First-principles data

According to DFT (PBEsol), TiNb3CuGe in C2 has a net magnetization of 0.00 Bohr magnetons per atom.

According to r²SCAN+rVV10, averaged at 300 K, Sn5S2Br6 in C2/m has a ⟨m$_h$*⟩ of 1.21 mₑ.

According to phonons alone in PBEsol, at 300 K, Li$_3$Ca$_4$RhN$_4$ in Cmmm has an electron mean free path at 300 K of 24.6 nm.

According to DFT (r2SCAN), D03 Cu$_3$Al has a ΔH$_f$ of -0.18 eV atom⁻¹. In experiments on Cu3Al (phase not stated), the formation enthalpy is -16.8 kcal/mol (298 K).

At the DFT (PBEsol) level, CaSn in P4/mmm shows a shear elastic modulus of 28 GPa and an E-modulus of 70 GPa.

At the r²SCAN+rVV10 level, 2H-WTe2 in P63/mmc (remark: without LO-TO splitting) shows a highest optical phonon frequency at Γ of 247 cm-1.

At the PBEsol with the coupling to phonons level, Y$_4$SiSb$_2$Br in I4/mmm shows an electronic specific heat coefficient γ of 6.64 mJ/(mol K²).

According to DFT (r2SCAN), WSi$_2$N$_4$ in R3m has a calculated density of 6.63 g/cm³, an energy above the lowest-energy combination of other phases of -72 meV/atom and a cohesive energy (E$_{coh}$) of 6.32 eV atom⁻¹.

According to r²SCAN+rVV10 with independent particles and r²SCAN+rVV10's gap, where absorption reaches 1 per μm, Ba$_2$NF in R$\bar{3}$m (gap: own, wavelength: 589, thickness: 500) has a photon energy at which the absorption coefficient reaches 1 μm⁻¹ of 1.33 eV.

According to DFT (r2SCAN), ScSiB$_3$O$_8$ in P2$_1$2$_1$2$_1$ has a V/N of 8.9 Å3/atom.

According to hybrid DFT (HSE06), NaSCN in R3m has a ΔH$_f$ of -0.32 eV atom⁻¹. As measured, NaSCN (Pnma) has a formation enthalpy of -175 kJ/mol (298 K).

According to DFT (r2SCAN), Bi2HgSe2Cl4 in P21/c (remark: without LO-TO splitting) has a highest optical phonon frequency at Γ of 249 cm-1.

According to DFT (r2SCAN), CuReO$_4$ in P3$_1$21 has a calculated density of 5.18 g/cm³, an energy above the lowest-energy combination of other phases of 23 meV/atom and a cohesive energy (E$_{coh}$) of 5.21 eV atom⁻¹. Experiment gives CuReO4 (phase not stated) a density of 5.7 g/cm³.

At the DFT (r2SCAN) level, ThVB$_4$ in Pbam shows a highest magnetic moment on any atom of 0.98 μ_B, a saturation magnetisation μ_0M_s of 0.00 T, a spin polarization ratio at the Fermi energy (absolute value) of 0.0 % and a lowest energy among non-FM spin configurations, referenced to FM of -67 meV per magnetic atom.

At the the Bethe-Salpeter equation (on r²SCAN's bands) level, CsMgH$_3$ in P6$_3$/mmc shows a S$_1$ exciton binding energy (BSE) of 1.063 eV, an energy of the first bright exciton relative to the lowest singlet exciton of 929 meV and an energy of the lowest singlet exciton relative to the lowest triplet of 277.5 meV.

According to DFT (r2SCAN), CrB-type YGe has a calculated density of 5.89 g/cm³ and a total density of states (TDOS) at E$_F$ of 0.45 per eV per atom.

According to DFT (r2SCAN), KTa$_2$O$_5$ in I4$_1$/amd has a middle principal plasma frequency normalised by the highest of 1, an average interband ε$_2$ from 800 to 2500 nm of 6.5, an average C$_{abs}$/V of a small sphere in water (λ = 700–1350 nm) of 27.6 μm² per μm³ and an average C$_{abs}$/V of a small sphere in water (λ = 400–700 nm) of 13.4 μm² per μm³.

According to r²SCAN+rVV10, SrZnSbH in P3m1 has a calculated density of 5.45 g/cm³, an energy above the lowest-energy combination of other phases of -95 meV/atom and a cohesive energy (E$_{coh}$) of 2.95 eV atom⁻¹.

According to time-dependent r²SCAN, Li$_2$Mo$_3$Ir$_{15}$ in Cmmm has an energy of the dominant peak in the electron energy-loss spectrum from time-dependent DFT of 30.6 eV.

At the r²SCAN+D4 level, NBrO$_3$ in Cm shows a ⁷⁹Br NQR frequency of 494.47 MHz.

At the DFT (r2SCAN) level, AuSnSb in P6$_3$/mmc shows an average C$_{abs}$/V of a small sphere in water (λ = 700–1350 nm) of 1.8 μm² per μm³ and an average C$_{abs}$/V of a small sphere in water (λ = 400–700 nm) of 7.5 μm² per μm³.

According to DFT (r2SCAN), Tl$_2$YSbS$_4$ in P2/c has a V/N of 26.5 Å3/atom.

According to DFT (r2SCAN), Ca$_2$MgPN in Ima2 has an energy above the lowest-energy combination of other phases of 37 meV/atom.

At the BSE on r²SCAN level, CNOF$_5$ in Cm shows a nitrogen K-edge XANES linear dichroic signal of 24.223 Mb and a BSE core-exciton binding energy of the first N K-edge peak of 10 eV.

At the DFT-LDA level, LiAlI$_4$ in P$\bar{4}$2c shows a V/N of 35.5 Å3/atom.

According to DFT (r2SCAN), Nd$_2$TiO$_2$Se$_3$ in C222$_1$ has a V/N of 21.3 Å3/atom.

At the PBEsol with the coupling to phonons level, CuAl2-type CuIn2 in I4/mcm shows an electronic specific heat coefficient γ of 3.66 mJ/(mol K²).

According to DFT (PBE), Li2Ba3CuAs3 in P-6m2 has a calculated density of 4.95 g/cm³, an energy above the lowest-energy combination of other phases of 22 meV/atom and a cohesive energy (E$_{coh}$) of 3.27 eV atom⁻¹.

At the strained cells' levels (r²SCAN, without spin-orbit coupling) level, BeICl in Cmmm (temperature: 300, bands: hse06, carriers: holes, doping: 19) shows a deformation potential constant for holes of 1.5 eV.

According to r²SCAN+rVV10 with independent particles and HSE06's gap, at long wavelengths, Ca$_2$VN$_3$ in C2/c has a long-wavelength birefringence in the independent-particle approximation of 0.076 and an independent-particle refractive index in the long-wavelength limit of 2.52.

At the DFT (r2SCAN) level, ScBC in P63/mmc shows an energy above the lowest-energy combination of other phases of 45 meV/atom and a total density of states (TDOS) at E$_F$ of 0.12 per eV per atom.

At the DFT (r2SCAN) level, CaIr$_2$Si$_2$ in I4/mmm shows a V/N of 16.6 Å3/atom.